rev-vdW-DF2//r2SCAN+rVV10 gives the reaction toluidine → toluidine* (which only swaps a proton with the surface; toluidine = p-toluidine) on amorphous HfO$_2$ surface bearing 6.7 OH groups per nm² (1.19 nm² surface unit cell) (remark: r2SCAN+rVV10 missed its lab check on barriers; one patch of a glass that a learned potential made; the step only swaps a proton, and leaves the molecule whole) an activation barrier relative to the adsorbed state of 1.18 eV and a transition-state energy relative to the separated reactants of -0.12 eV.
optB88-vdW//r2SCAN+rVV10 predicts that the reaction NH2* + iPrOH → OiPr* + NH3 (iPrOH = isopropanol) on amorphous Si3N4 with 4.3 NH2 and 4.3 NH per nm² (1.16 nm² cell) (remark: r2SCAN+rVV10 missed its lab check on barriers; its edge-sharing tetrahedra may be unusually reactive; one patch of a glass that a learned potential made; the slab has a lower form) has an activation barrier relative to the adsorbed state of 1.54 eV and a transition-state energy relative to the separated reactants of 0.59 eV.
RPBE//r2SCAN+rVV10 predicts that the etch step (*O)2SiF2 + CHF3(g) → (*O)SiF3 + *OCHF2 (CHF3 breaking the Si-O back bond) on α-quartz SiO$_2$(0001) slab terminated with 9.7 fluorine atoms per nm² (1.44 nm² supercell) (remark: r2SCAN+rVV10 missed its lab check on barriers) has an E$_a$ (from the adsorbed state) of 3.58 eV, a transition-state energy relative to the separated reactants of 3.69 eV, a ΔE‡_rev of 1.29 eV and an overall barrier height (largest energy of any state relative to any preceding state) of 3.69 eV.
HSE06-D3(BJ)//r2SCAN+rVV10 with a CCSD(T) cluster correction gives the etch step (*Si)(*SiH)2SiF + HF(g) → (*SiH)2SiF2 + *SiH (HF breaking the Si-Si back bond) on Si(110) surface with each topmost Si atom bonded to one H atom (1.25 nm² supercell) (remark: r2SCAN+rVV10 missed its lab check on barriers) an E$_a$ (from the adsorbed state) of 2.05 eV, a transition-state energy relative to the separated reactants of 1.79 eV and a ΔE‡_rev of 2.74 eV.
RPBE//r2SCAN+rVV10 gives the reaction SiCl2(g) + H* → SiHCl2* (insertion in a surface bond) at a surface Si atom on hydrogen-terminated Si(001)-2×1 surface with one germanium atom just beneath the reaction site (surface cell area 2.36 nm²) (remark: not checked against measurements) an E$_a$ from the adsorbed state of 0.44 eV, a transition-state energy relative to the separated reactants of 0.72 eV, a backward reaction barrier of 1.90 eV and an energetic span δE, max(E$_j$ − E$_i$) with state j after state i of 0.72 eV.
r2SCAN+rVV10 predicts that the reaction C2H4(g) → C2H4* (addition to dangling bonds; one C atom bonds to each site) at an atom of a step's edge and the lower terrace's nearest (bare C and bare Si) on otherwise H-covered 4H-SiC(0001) with bilayer steps (2.62 nm² cell) (remark: this method missed its lab check on barriers) has an E$_a$ from the adsorbed state of 0.09 eV, a transition-state energy relative to the separated reactants of -0.16 eV, a backward reaction barrier of 3.66 eV and an energetic span δE, max(E$_j$ − E$_i$) with state j after state i of 0.09 eV.
RPBE//r2SCAN+rVV10 gives the reaction C2H5O* → C2H5* + O* at a full inhibitor layer of ethanol (bound by EtOH → C2H5O* + ½ H2; 4.7 per nm²) on bare Cu(111) (1.48 nm² cell) (remark: r2SCAN+rVV10 missed its lab check on layers' densities and losses) an activation energy E$_a$ of 1.69 eV.
r2SCAN+rVV10 predicts that the reaction C2H4(g) → C2H4* (addition to dangling bonds; one C atom bonds to the bare site) at a bare C atom on (111) surface of diamond covered with hydrogen except at the reaction site (adjacent C-H group, surface supercell of 0.88 nm²) (remark: this method missed its lab check on barriers; a barrierless path may exist) has an E$_a$ from the adsorbed state of 0.24 eV, a transition-state energy relative to the separated reactants of 0.05 eV, a backward reaction barrier of 0.67 eV and an energetic span δE, max(E$_j$ − E$_i$) with state j after state i of 0.24 eV.
r2SCAN+rVV10 predicts that the reaction Ru(tmm)(CO)3 → Ru(tmm)(CO)2* + CO* (Ru(tmm)(CO)3 = tricarbonyl(trimethylenemethane)ruthenium) at a full inhibitor layer of CF3COOH (bound by CF3COOH → C2O2F3* + ½ H2; 5.6 per nm²), less one molecule per cell, on clean TiN(100) (1.78 nm² surface unit cell) (remark: not checked against measurements; from a constrained structure, not a true saddle; its electronic state is in doubt) has an activation barrier relative to the adsorbed state of 1.00 eV.
rev-vdW-DF2//r2SCAN+rVV10 predicts that the reaction SiMe2(C2H4CF3)(NMe2) → C7H15F3NSi* + H* (by C-H scission; SiMe2(C2H4CF3)(NMe2) = (dimethylamino)dimethyl(3,3,3-trifluoropropyl)silane) on clean molybdenum (110) surface (1.12 nm² surface unit cell) (remark: r2SCAN+rVV10 missed its lab check on barriers) has an activation barrier relative to the adsorbed state of 0.43 eV and a transition-state energy relative to the separated reactants of -0.78 eV.
HSE06-D3(BJ)//r2SCAN+rVV10 gives the reaction Si2H6(g) → Si2H5* + H* (dissociative adsorption) at the two atoms of one dimer (bare Ge and bare Ge) on clean Ge(001)-2×1 (2.56 nm² cell) (remark: r2SCAN+rVV10 missed its lab check on barriers) an E$_a$ from the adsorbed state of 0.63 eV, a transition-state energy relative to the separated reactants of -0.13 eV, a backward reaction barrier of 1.83 eV and an energetic span δE, max(E$_j$ − E$_i$) with state j after state i of 0.63 eV.
rev-vdW-DF2//r2SCAN+rVV10 gives the ligand transfer O* + SiF4 → O-SiF3* + F*, which hands F to a top Al atom (originally bonded to 3 O) on bare amorphous Al$_2$O$_3$ surface (surface unit cell of 1.11 nm²) (remark: not checked against measurements; one patch of a glass that a learned potential made; the saddle may be that of another motion) an E$_a$ from the adsorbed state of -0.02 eV, a transition-state energy relative to the separated reactants of -1.83 eV, a backward reaction barrier of 0.07 eV and a highest overall barrier between any state and a later state on the energy profile of 0.00 eV.
RPBE//r2SCAN+rVV10 predicts that the reaction NH2* + H* → NH3(g) (recombinative desorption) at two neighbouring top atoms (Ga-NH2 and Ga-H) on strained H/GaN(0001) (ε$_∥$ = −1.5%, H-covered away from the active site) (H-covered to 0.75 monolayer, 1.02 nm² periodic surface cell) (remark: r2SCAN+rVV10 missed its lab check on barriers; the surface rearranged as it relaxed) has a barrier height of 1.47 eV, an E$_a$,rev (from adsorbed products) of 0.47 eV and a ΔE‡_overall, largest rise from any state to a subsequent one, desorption step included of 2.11 eV.